rhodium (Fm-3m) (under a constant hydrostatic tension of 2 GPa, in tension along [111], other stresses relaxed, stress and strain counted from the hydrostatic state) was studied in DFT (r2SCAN) (remark: run without spin, though a magnetic state lies lower at the highest stress; past the first instability in r2SCAN), where its σ_true at 10% tensile strain equals 30.9 GPa, its σ_true at 12.5% tensile strain equals 34.3 GPa, its σ_true at 15% tensile strain equals 36.3 GPa, its σ_true at 17.5% tensile strain equals 37.5 GPa, its σ_true at 20% tensile strain equals 38.0 GPa and its σ_true at 22.5% tensile strain equals 37.8 GPa.

Within RPBE, copper (Fm-3m) (in uniaxial strain normal to (110), lateral lattice held) (remark: past the first instability in r2SCAN) is found to have a σ_true at 19.5% tensile strain of 15.7 GPa, a σ_true at 20.2% tensile strain of 15.9 GPa, a σ_true at 21% tensile strain of 16.0 GPa, a σ_true at 21.8% tensile strain of 16.1 GPa, a σ_true at 22.5% tensile strain of 16.3 GPa and a σ_true at 23.2% tensile strain of 16.4 GPa.